Relaxed structures from a DFT study of aniline adsorbed on bare Ge(111), with adatoms and rest atoms (2×2)

They can include metastable forms and reference structures, such as a clean host or a free molecule. Learned potentials proposed many of the starting structures, and made any amorphous part.

A slab (C6Ge75H19N), relaxed in r2SCAN+rVV10 with the first 36 atoms held:
101
Lattice="13.8561 0 0 -6.928 11.9997 0 0 0 31" pbc="T T F"
H 0.021 0.011 5.003
H 6.934 0.01 5
H 3.463 1.998 5.003
H 10.391 2.024 5.003
H 0.006 4.01 5
H 6.949 4.011 5.003
H 3.463 6.024 5.003
H 10.391 5.998 5.003
H 0.021 8.011 5.003
H 6.934 8.01 5
H -3.465 10.024 5.003
H 3.463 9.998 5.003
Ge 0 0 6.544
Ge 6.928 0 6.544
Ge 3.464 2 6.544
Ge 10.392 2 6.544
Ge 0 4 6.544
Ge 6.928 4 6.544
Ge -3.464 6 6.544
Ge 3.464 6 6.544
Ge 0 8 6.544
Ge 6.928 8 6.544
Ge -3.464 10 6.544
Ge 3.464 10 6.544
Ge 4.619 0 7.36
Ge 11.547 0 7.36
Ge 1.155 2 7.36
Ge 8.083 2 7.36
Ge -2.309 4 7.36
Ge 4.619 4 7.36
Ge 1.155 6 7.36
Ge 8.083 6 7.36
Ge -2.309 8 7.36
Ge 4.619 8 7.36
Ge -5.773 10 7.36
Ge 1.155 10 7.36
Ge 11.549 0.004 9.84
Ge 8.051 1.931 9.796
Ge 1.121 2.076 9.797
Ge -2.226 4.008 9.797
Ge 4.62 4.009 9.838
Ge 1.121 5.942 9.79
Ge 8.044 6.074 9.797
Ge -2.303 8.006 9.84
Ge 4.694 8.006 9.789
Ge 8.043 9.935 9.796
Ge 1.122 10.068 9.79
Ge -2.226 11.999 9.797
Ge 2.311 0.002 10.236
Ge 9.239 4.002 10.236
Ge 2.311 8.003 10.248
Ge 5.767 2.019 10.715
Ge 12.695 1.989 10.727
Ge 2.327 4.009 10.731
Ge -1.156 6.02 10.732
Ge 5.766 5.995 10.73
Ge -4.596 8.004 10.727
Ge -1.153 9.986 10.738
Ge 5.764 10.016 10.731
Ge 2.329 11.996 10.738
Ge 2.316 0.014 12.623
Ge 9.257 4.021 12.623
Ge 2.316 8.026 12.607
Ge 9.08 0.002 13.245
Ge 5.866 1.868 13.211
Ge -1.068 2.153 13.229
Ge 2.152 4.031 13.231
Ge -1.057 5.878 13.235
Ge 5.845 6.159 13.23
Ge 9.077 8.015 13.228
Ge 5.855 9.868 13.233
Ge -1.059 10.144 13.245
Ge 3.417 1.932 13.746
Ge 7.035 4.016 13.741
Ge 0.104 0.008 13.77
Ge 10.344 2.095 13.773
Ge 10.353 5.93 13.775
Ge 3.408 6.118 13.789
Ge 0.137 8.005 13.79
Ge 3.412 9.9 13.794
Ge -3.506 10.098 13.773
Ge 6.927 0.017 14.481
Ge 0.003 4.008 14.477
Ge 6.933 8.01 14.475
Ge 2.312 0.006 15.202
Ge 9.244 4.009 15.201
Ge 2.348 7.957 15.25
H 4.32 2.795 16.377
H 5.804 3.635 16.356
N 4.857 3.586 16.697
C 4.208 4.74 17.016
H 5.997 5.95 17.019
H 2.25 3.833 17.076
C 2.815 4.746 17.228
C 4.927 5.939 17.196
C 2.176 5.9 17.632
C 4.278 7.088 17.599
H 4.849 7.999 17.733
H 1.105 5.884 17.795
C 2.892 7.092 17.811
H 2.401 7.974 18.205

A slab (C6Ge75H19N), relaxed in r2SCAN+rVV10 with the first 36 atoms held:
101
Lattice="13.8561 0 0 -6.928 11.9997 0 0 0 31" pbc="T T F"
H 0.021 0.011 5.003
H 6.934 0.01 5
H 3.463 1.998 5.003
H 10.391 2.024 5.003
H 0.006 4.01 5
H 6.949 4.011 5.003
H 3.463 6.024 5.003
H 10.391 5.998 5.003
H 0.021 8.011 5.003
H 6.934 8.01 5
H -3.465 10.024 5.003
H 3.463 9.998 5.003
Ge 0 0 6.544
Ge 6.928 0 6.544
Ge 3.464 2 6.544
Ge 10.392 2 6.544
Ge 0 4 6.544
Ge 6.928 4 6.544
Ge -3.464 6 6.544
Ge 3.464 6 6.544
Ge 0 8 6.544
Ge 6.928 8 6.544
Ge -3.464 10 6.544
Ge 3.464 10 6.544
Ge 4.619 0 7.36
Ge 11.547 0 7.36
Ge 1.155 2 7.36
Ge 8.083 2 7.36
Ge -2.309 4 7.36
Ge 4.619 4 7.36
Ge 1.155 6 7.36
Ge 8.083 6 7.36
Ge -2.309 8 7.36
Ge 4.619 8 7.36
Ge -5.773 10 7.36
Ge 1.155 10 7.36
Ge 4.702 0.002 9.797
Ge 11.549 0.006 9.84
Ge 8.045 1.934 9.796
Ge 1.119 2.077 9.797
Ge -2.226 4.012 9.797
Ge 4.62 4.009 9.84
Ge 1.119 5.944 9.788
Ge 8.043 6.073 9.798
Ge -2.304 8.008 9.841
Ge 4.697 8.007 9.786
Ge 8.041 9.937 9.797
Ge 1.12 10.067 9.788
Ge 2.31 0.004 10.233
Ge 9.238 4.002 10.235
Ge 2.317 8.004 10.239
Ge 5.764 2.02 10.726
Ge 12.694 1.994 10.728
Ge 2.325 4.012 10.729
Ge -1.157 6.023 10.738
Ge 5.763 5.995 10.734
Ge -4.599 8.005 10.727
Ge -1.156 9.99 10.738
Ge 5.762 10.017 10.733
Ge 2.326 11.999 10.727
Ge 2.318 0.026 12.619
Ge 9.248 4.027 12.621
Ge 2.313 8.021 12.592
Ge 9.077 0.012 13.23
Ge 5.86 1.871 13.228
Ge -1.072 2.156 13.231
Ge 2.148 4.02 13.233
Ge -1.056 5.885 13.241
Ge 5.853 6.154 13.24
Ge 9.077 8.017 13.229
Ge 5.855 9.87 13.239
Ge -1.061 10.141 13.243
Ge 0.104 0.012 13.767
Ge 3.415 1.93 13.775
Ge 10.34 2.101 13.769
Ge 7.034 4.012 13.769
Ge 10.352 5.931 13.769
Ge 3.399 6.121 13.767
Ge 0.14 8.012 13.799
Ge 3.402 9.908 13.773
Ge -3.51 10.103 13.759
Ge 6.931 0.014 14.474
Ge 0.001 4.011 14.478
Ge 6.934 8.011 14.481
Ge 2.303 0.01 15.196
Ge 9.235 4.008 15.199
Ge 2.284 8.009 15.238
H -3.791 8.336 16.767
H -2.69 6.122 16.969
C -2.728 8.272 16.968
H -2.431 10.402 17.006
C -2.11 7.03 17.083
C -1.966 9.428 17.107
C -0.747 6.939 17.327
H -0.265 5.968 17.384
C -0.604 9.35 17.356
H -0.012 10.257 17.436
C 0.006 8.103 17.473
N 1.408 8.023 17.613
H 1.733 7.168 18.045
H 1.824 8.83 18.058

A slab (C6Ge75H19N), relaxed in r2SCAN+rVV10 with the first 36 atoms held:
101
Lattice="13.8561 0 0 -6.928 11.9997 0 0 0 31" pbc="T T F"
H 0.021 0.011 5.003
H 6.934 0.01 5
H 3.463 1.998 5.003
H 10.391 2.024 5.003
H 0.006 4.01 5
H 6.949 4.011 5.003
H 3.463 6.024 5.003
H 10.391 5.998 5.003
H 0.021 8.011 5.003
H 6.934 8.01 5
H -3.465 10.024 5.003
H 3.463 9.998 5.003
Ge 0 0 6.544
Ge 6.928 0 6.544
Ge 3.464 2 6.544
Ge 10.392 2 6.544
Ge 0 4 6.544
Ge 6.928 4 6.544
Ge -3.464 6 6.544
Ge 3.464 6 6.544
Ge 0 8 6.544
Ge 6.928 8 6.544
Ge -3.464 10 6.544
Ge 3.464 10 6.544
Ge 4.619 0 7.36
Ge 11.547 0 7.36
Ge 1.155 2 7.36
Ge 8.083 2 7.36
Ge -2.309 4 7.36
Ge 4.619 4 7.36
Ge 1.155 6 7.36
Ge 8.083 6 7.36
Ge -2.309 8 7.36
Ge 4.619 8 7.36
Ge -5.773 10 7.36
Ge 1.155 10 7.36
Ge 4.643 0.016 9.808
Ge 8.013 1.936 9.812
Ge 1.157 2.007 9.793
Ge -2.239 4.017 9.779
Ge 4.651 4.005 9.816
Ge 1.113 5.952 9.777
Ge 8.045 6.071 9.792
Ge 4.719 8.034 9.811
Ge 8.067 9.99 9.81
Ge 1.127 10.076 9.788
Ge 4.606 11.981 9.817
Ge -2.299 7.986 9.851
Ge 9.231 3.997 10.229
Ge 2.321 8.007 10.223
Ge -4.605 11.984 10.535
Ge 12.679 1.985 10.583
Ge 2.341 4.016 10.581
Ge 9.247 0.011 10.733
Ge 5.767 5.999 10.726
Ge -4.61 8.008 10.696
Ge -1.154 9.999 10.672
Ge 5.731 2.012 10.782
Ge -1.144 5.99 10.774
Ge 5.792 10.049 10.781
Ge 9.221 3.997 12.619
Ge 2.367 8.03 12.61
Ge 2.284 0.069 12.943
Ge -1.15 2.014 13.016
Ge 2.306 4.018 13.012
Ge -1.004 10.093 13.15
Ge 9.052 0 13.247
Ge 5.88 6.159 13.237
Ge 9.091 7.931 13.188
Ge 5.745 1.913 13.32
Ge -1.055 5.849 13.33
Ge 5.881 9.991 13.319
Ge -3.439 9.984 13.587
Ge 10.326 2.086 13.731
Ge 3.438 6.109 13.727
Ge 7.034 4.005 13.782
Ge 10.344 5.865 13.821
Ge 0.168 7.981 13.785
Ge 3.424 9.927 13.787
Ge 0.083 0.163 14.062
Ge 3.293 2.027 14.059
Ge 0.137 3.777 14.09
Ge 6.879 0 14.451
Ge 6.938 8.04 14.454
Ge 9.247 3.973 15.216
Ge 2.341 7.991 15.207
N -3.498 10.261 15.703
Ge 1.182 1.975 15.834
H -4.463 10.497 15.932
H -2.926 11.088 15.87
H -0.974 9.751 16.378
C -3.03 9.128 16.466
H 8.856 8.287 16.682
C -1.67 8.985 16.705
C -3.94 8.167 16.886
C -1.218 7.85 17.368
C -3.474 7.039 17.549
H -0.157 7.731 17.551
C -2.114 6.874 17.785
H 9.675 6.287 17.875
H -1.754 5.989 18.294
